We ran rev-vdW-DF2 on Si2H6 adsorbed on W(110), with half a layer of O in threefold hollows (2×1) (coverage 0.88 per nm², reacted: split into Si2H5 (on W) and H (on W), 1 Si-H bond opened) (remark: not checked against measurements; other products may be lower) and found that its reactive chemisorption energy, gas-phase reference (negative = exothermic) is -1.98 eV.
We ran HISS on a molecule of O2 occupying an interstice in an amorphous oxide of Ga and Zn in the atomic ratio 1:1 (void-edge site that at charge 0 holds end-on triplet O2, distal O not bonded to a metal, proximal O 2.39 Å from Zn, E_F at the conduction band bottom, measured against gas-phase O2) (remark: a learned potential made the glass; not checked against measurements, and a related check on crystals missed; without dispersion; one site in one model) and found that its E_form, charge state 0 is 1.48 eV, its E_form, charge state -1 is 0.12 eV and its E_form, charge state -2 is -1.49 eV.
We ran LC-ωPBE-D3(BJ)/SMD//B3LYP-D4 on H2PO4⁻-assisted hydrolysis of the Si–N bond in Si(NHSiH3)2(OH)-NHSiH3 (a silicon nitride cluster model) in aqueous solution (extra explicit waters: 3, etchant: 1 M, mechanism: associative) (remark: this method missed its lab check; the change with temperature is unreliable; ωB97M-V's Si-N barriers are far below those from measured etch rates) and found that its log10 k (Eyring, per bond, k in s⁻¹, 80 °C, 1 M etchant) is 0.1 and its log10 k (Eyring, per bond, k in s⁻¹, 160 °C, 1 M etchant) is 0.6.
When an O atom (bonded to 3 In; 3.29 Å from the defect) at interstitial H (charge -1; as H on metal; nearest metals Ga at 1.5 Å, Ga at 2.6 Å, Ga at 2.9 Å, In at 2.9 Å and In at 3.3 Å) in amorphous In-Ga oxide (In:Ga = 2:1) is calculated with HSE06 on r2SCAN geometries (remark: such values missed their lab check; a learned potential made the glass; usually not the lowest form at this charge; includes a lasting rearrangement of the glass), the ¹⁷O QCC (C_Q) is 3.90 MHz.
When gaseous Ti(SiH3)Cl3 (name: trichloro(silyl)titanium) is calculated with ωB97M-V//ωB97X-D3(BJ), the energy of the rearranged cation relative to the cation at the neutral geometry is -2.19 eV and the ΔE_relax (anion, neutral geometry → anion geometry) is -0.57 eV.
When C on Ti's site in tetragonal BaTiO3 [P4mm] (with the pure elements as reservoirs) is calculated with r2SCAN with HSE06 band edges (remark: the perfect host is probably unstable at 0 K; not checked against measurements), the formation energy for E_F in the middle of the band gap is 6.96 eV and the energetically most favorable charge state, Fermi level halfway between VBM and CBM is 0.00 e.
When an isolated system of one neutral sulfur atom and one neutral rhenium atom (lowest electronic state found, relative to the separated-atom limit) is calculated with scalar-relativistic ωB97M-V (remark: not checked against measurements), the pair potential V(r) at r = 0.6 Å is 909.9 eV, the pair potential V(r) at r = 0.7 Å is 537.4 eV, the pair potential V(r) at r = 0.8 Å is 328.5 eV and the pair potential V(r) at r = 0.9 Å is 202.2 eV.
We ran rev-vdW-DF2 on the elementary step CH3CH2CH* → CH3CH2C* + H* at the Ni/Si-terminated (111) surface of NiSi and found that its C–H distance in the transition state, breaking bond is 1.76 Å, its abs(ν_imag) at the TS, rigid slab is 1047 cm⁻¹, its total net Bader charge of the adsorbed species in the TS geometry is -1.70 e and its zero-point energy contribution to the forward activation barrier is -0.17 eV.
We ran DFT (PBEsol) on Hf0.5Zr0.5O2 + 6.25 at.% Ga (cation basis), orthorhombic Pbca, antipolar, with 1.56% of O sites empty to balance the dopant charge (0 GPa, Hf15Zr15Ga2O63 quasirandom supercell, single configuration) (remark: not checked against measurements) and found that its calculated band gap (counting any defect levels) is 3.6 eV.
We ran a collision-limit estimate on ωB97M-V//PBE0-D3(BJ) on the gas-phase reaction TiCl4(PMe3) → TiCl4 + PMe3 (remark: not checked against measurements) and found that its log10(k∞,max/s⁻¹) at 200 °C is 9.7, its log10(k∞,max/s⁻¹) at 300 °C is 11.2 and its log10(k∞,max/s⁻¹) at 400 °C is 12.2.
When wz-AlN with a cation-site La concentration of 8.33% ((0001) film, equibiaxial strain 0%, one SQS realization (Al44La4N48), single polarization domain) is calculated with r2SCAN meta-GGA (remark: not checked against measurements), the e33 is 1.45 C/m2, the e31 is -0.56 C/m2, the e15 is -0.42 C/m2 and the e31,eff of a substrate-clamped thin film is -1.02 C/m2.
We ran ωB97M-V/SMD//B3LYP-D4 on the first transition state in the aqueous cleavage of the Si-O bond of SiF3-OSi(OH)3 (a cluster model of SiO2) by HF with HCl (3 further explicit waters, etchant at 1 mol/L, its parts already together, associative path; at this point: Si-F forms and H transfer) and found that its Wiberg bond index of the Si–O bond to the leaving group is 0.75, its q_IAO(central Si) is 2.10 e, its IAO charge q(O) of the leaving atom is -1.02 e and its Wiberg bond index (WBI) for the incipient Si–F bond is 0.20.
When the etch step (*Si)SiF3 → *SiF + SiF2(g) (SiF2 leaving; once the site has reacted with 2 F2; Ge in place of one of the site's Si neighbours) on (2×1) Si(100) with F on every dimer atom, one each (periodic surface cell, 1.18 nm² in area) is calculated with ωB97M-V//r2SCAN+rVV10 (remark: r2SCAN+rVV10 missed its lab check on barriers), the ΔE‡ is 2.19 eV, the E_TS − E_intermediate for the reverse step is 0.10 eV and the highest overall barrier between any state and a later state, with the desorption step counted is 2.34 eV.
When an In atom (with a share of the trapped electrons; neighbours O at 2.06, 2.20, 2.32, 2.38 and 2.46 Å; nearest metal In at 2.96 Å; 2.99 Å from the defect) at interstitial H (charge -1; as a hydroxyl; nearest metals In at 2.4 Å, In at 2.5 Å, Ga at 2.8 Å, In at 2.9 Å and In at 3.0 Å) in non-crystalline In-Ga oxide of metal composition In:Ga = 1:1 is calculated with r2SCAN meta-GGA (remark: a learned potential made the glass; it may ionize in a larger cell; metals trap two of the electrons, and in HSE06 such forms are almost never as stable as charge +1; includes a lasting rearrangement of the glass), the s-electron gain inside the atomic sphere vs. the same atom with no defect is 0.10.
We ran scalar-relativistic ωB97M-V on an isolated system of one neutral potassium atom and one neutral germanium atom (CM-frame energies, classical scattering off the repulsive wall of the lowest electronic state found) (remark: not checked against measurements) and found that its cross section for momentum transfer at an energy of 100 eV is 3.83 Å², its cross section for momentum transfer at an energy of 300 eV is 2.19 Å², its cross section for momentum transfer at an energy of 1000 eV is 1.08 Å² and its cross section for momentum transfer at an energy of 3000 eV is 0.530 Å².
We ran r2SCAN-D4//ωB97X-D3(BJ) on the product complex for the gas-phase abstraction reaction WOCl4 + CH3 → WOCl3 + CH3Cl (multiplicity: doublet) (remark: not checked against measurements; strong spin-orbit coupling is left out) and found that its enthalpy minus the summed enthalpies of the isolated reactants, all at 298 K is -81.5 kJ/mol.
We ran ωB97M-V//ωB97X-D3(BJ) on the dissociation of gaseous CH2(SiH3)2 into CH2SiH3 and SiH3 (parent molecule: 1,3-disilapropane) (remark: not checked against measurements) and found that its D_0 is 3.77 eV.
We ran HSE06 ΔSCF on r2SCAN+rVV10 geometries on a C atom (bonded to 3 H and O; one of 4 alike) of intact adsorbed Ti(OMe)4 on amorphous SiO2 with 4.1 OH per nm² (coverage 0.69 per nm²) (remark: not checked against measurements; one small patch, and a learned potential made the glass; the surface is metastable, as it has a lower form) and found that its core-level C 1s binding-energy shift (relative to C bonded to 3 H and O in gaseous Ti(OMe)4) is 0.18 eV.
When a slab model of the orthorhombic Pca21 ZrO2 (111) surface (free-standing, 5 cation layers) (polar direction c, surface excess of 1 O per 46 Å² on each side, as peroxo species) is calculated with r2SCAN+rVV10 (remark: not checked against measurements; only metastable; rough), the triplet energy relative to the singlet is 3.1 eV.
We ran harmonic transition-state theory on rev-vdW-DF2 on the SiH3I* → SiH2I* + H* step on the Ni-terminated δ-Ni2Si(100) slab (axes b < a < c) (remark: this method missed its lab check on barriers; it probably has a faster way to split) and found that its log10 k_fwd (s⁻¹) at 200 °C is 13.0, its log10 k_fwd (s⁻¹) at 300 °C is 13.1, its log10 k_fwd (s⁻¹) at 400 °C is 13.1 and its log10 of the probability of reaction per surface impingement from the gas at 300 °C is 0.0.
When Ir on Al's site in wurtzite AlN [P63mc] (with the pure elements as reservoirs) is calculated with r2SCAN with HSE06 band edges (remark: not checked against measurements), the formation energy for E_F in the middle of the band gap is 7.80 eV and the energetically most favorable charge state, Fermi level halfway between VBM and CBM is 0.00 e.
When the reaction SiH3(NiPr2) → C6H16NSi* + H* (by C-H scission; SiH3(NiPr2) = (diisopropylamino)silane) at a full inhibitor layer of aniline (bound by aniline → C6H6N* + ½ H2; 5.4 per nm²) on bare Cu(111) (1.48 nm² cell, gas at 10 Pa) is calculated with transition-state theory on optB88-vdW//r2SCAN+rVV10 (remark: not checked against measurements; a surface atom is drawn up, over an unknown barrier; from a constrained structure, not a true saddle; with estimated vibrations), the Arrhenius activation energy of the reaction from the adsorbed state at 250 °C is 3.07 eV, the lg(k/s⁻¹) for the reaction starting from the adsorbed state, 250 °C is -17.2 and the base-10 logarithm of the reactive sticking coefficient, 250 °C is -30.3.
When orthorhombic YNi4Si [Cmmm] (r2SCAN-relaxed structure, c < a < b) is calculated with PBEsol + Boltzmann transport with a constant mean free path (remark: not checked against measurements), the transverse orbital magnetoresistance Δρ/ρ at Bλ = 100 T nm (averaged over three axes) is 1.6 %, the transverse orbital magnetoresistance Δρ/ρ at Bλ = 1000 T nm (averaged over three axes) is 44 %, the orbital LMR at B × MFP = 100 T nm (mean of three axes) is 0.93 % and the orbital LMR at B × MFP = 1000 T nm (mean of three axes) is 23 %.
When the reaction Ge-H* + SiH4 → Ge-SiH3* + H2 on Si0.5Ge0.5(100)-(2×1), with one H on each dimer atom (1.22 nm² cell, gas at 10 Pa) is calculated with transition-state theory on HSE06-D3(BJ)//r2SCAN+rVV10 (remark: r2SCAN+rVV10 missed its lab check on sticking probabilities; one random arrangement of the alloy), the log10(r_net / s⁻¹) per site at 150 °C, competing reactions neglected is -18.6, the log10(r_net / s⁻¹) per site at 250 °C, competing reactions neglected is -14.5, the log10(r_net / s⁻¹) per site at 350 °C, competing reactions neglected is -11.8 and the log10(r_net / s⁻¹) per site at 450 °C, competing reactions neglected is -9.8.
We ran ωB97X-D3(BJ) on the post-reaction complex for the gas-phase silyl transfer RhCl3 + SiH4 → Rh(SiH3)Cl2 + HCl (in the singlet electronic state) (remark: a ground state's spin is unsure) and found that its S_rel (298 K, 1 bar, separated reactants as zero) is -127.3 J/(mol K).
When W_Ni in trigonal Ni2Al3 [P-3m1] is calculated with PBEsol + defect scattering theory (remark: not checked against measurements), the direction-averaged residual resistivity per atomic percent in the dilute limit is 54.0 μΩ cm per at.%.
When the reaction Ru(tmm)(CO)3 → Ru(tmm)(CO)2* + CO (Ru(tmm)(CO)3 = tricarbonyl(trimethylenemethane)ruthenium) at a full inhibitor layer of acetylacetone (enol) (bound by Hacac + OH* → C5H7O2* + H2O; 3.6 per nm²) on amorphous Al2O3 with 7.2 OH/nm² (1.11 nm² of surface per supercell) is calculated with r2SCAN+rVV10 (remark: not checked against measurements; a surface atom is drawn up, over an unknown barrier; one patch of a glass that a learned potential made; the slab has a lower form), the reaction energy from the separated reactants to the adsorbed products is 1.70 eV and the reaction energy to the fully separated products, referenced to the separated reactants is 1.71 eV.
When the V_Zn–Sn_In center in monoclinic InGaZnO4 [P2/m] (row-ordered Ga/Zn, charge state 0, S = 1/2, In site with 6 O neighbors at an average distance of 2.19 Å, approximately C1 symmetry) is calculated with HSE06 hybrid DFT (remark: this charge is never the stable one), the combined contribution of all gallium atoms to the net spin magnetisation is -0.01 electrons, the combined contribution of all indium atoms to the net spin magnetisation is 0.00 electrons, the combined contribution of all oxygen atoms to the net spin magnetisation is 1.01 electrons, the combined contribution of all tin atoms to the net spin magnetisation is 0.00 electrons and the combined contribution of all zinc atoms to the net spin magnetisation is 0.01 electrons.
When a Zn atom (bonded to 4 O; 3.46 Å from the defect) at an O vacancy (charge 0; the missing O was bonded to 1 Ga and 3 Zn; nearest metals Zn at 1.5 Å, Ga at 1.7 Å, Zn at 2.0 Å, Zn at 3.1 Å and Zn at 3.2 Å) in non-crystalline Ga-Zn oxide of metal composition Ga:Zn = 1:2 is calculated with r2SCAN meta-GGA (remark: such values missed their lab check; a learned potential made the glass), the C_Q (e²qQ/h) of ⁶⁷Zn is 17.6 MHz and the EFG asymmetry parameter η is 0.54.
We ran r2SCAN + Boltzmann transport with a constant mean free path on orthorhombic SrIn [Fdd2] (r2SCAN-relaxed structure, c < a < b) (remark: this method missed its lab check; its Fermi surface is small, so slight doping could change this greatly; the bands' parts of the mean Hall coefficient nearly cancel, so unequal scattering could change even its sign; so anisotropic that a polycrystal's value can lie far from the mean) and found that its ordinary R_H at 295 K (H ∥ a, low-field limit, negative if electron-like) is -29.4 ×10⁻¹⁰ m³/C, its normal Hall coefficient at 295 K (low field along b, negative for n-type conduction) is 76.2 ×10⁻¹⁰ m³/C, its R_H (ordinary, B → 0, B ∥ c, T = 295 K, negative if electron-like) is -97.2 ×10⁻¹⁰ m³/C and its ordinary R_H at 295 K (low-field limit, directional average, negative if electron-like) is -16.8 ×10⁻¹⁰ m³/C.
When the reaction N-H* + Ru(EtCp)2 → N-Ru(EtCp)* + EtCpH (Ru(EtCp)2 = bis(ethylcyclopentadienyl)ruthenium) at a full inhibitor layer of acetylacetone (enol) (bound by Hacac + NH2* → C5H7O2* + NH3; 3.4 per nm²) on amorphous Si3N4, surface groups: 4.3 NH2/nm² + 4.3 NH/nm² (1.16 nm² of surface per supercell) is calculated with r2SCAN+rVV10 (remark: not checked against measurements; from a constrained structure, not a true saddle; its edge-sharing tetrahedra may be unusually reactive; one patch of a glass that a learned potential made; the slab has a lower form), the apparent activation energy relative to the separated reactants is 5.71 eV, the activation energy from the adsorbed state is 6.48 eV and the ΔE_TS = E_TS(with inhibitor) − E_TS(without inhibitor), best site on each surface is 4.10 eV.
When Mg:Hf0.5Zr0.5O2, tetragonal P42/nmc, 3.12% cation-site substitution with 1.56% compensating and 3.12% additional uncompensated O-site vacancies (0 GPa, Zr16Hf15MgO61 quasirandom supercell, single configuration) is calculated with DFT-LDA (remark: the same calculation in r2SCAN+rVV10 missed its lab check; the tetragonal cell is distorted, and is tetragonal only on average; the cell is held, and may deform if free), the direction-averaged clamped-strain static permittivity is 31.9, the smallest principal component of the clamped static dielectric tensor is 21.5, the second-largest principal static permittivity at constant strain is 36.4 and the largest principal static dielectric constant at fixed strain is 37.9.